Computed values

Task: estimate the r2SCAN + a Boltzmann-Landauer line model result for a polycrystalline CsCl-type RuAl interconnect line with no liner (trench twice as deep as wide, 295 K, diffuse walls, grains as long as the conductor is wide) (remark: not checked against measurements; some of the line model's inputs missed their lab checks; the grain boundaries' resistance may not be converged; a grain boundary is taken without spin, though a magnetic state lies lower; another form of a grain boundary would change it).
Answer: resistivity added by grain-boundary scattering (10 nm wide trench) 14.9 μΩ cm and resistivity added by grain-boundary scattering (20 nm wide trench) 7.46 μΩ cm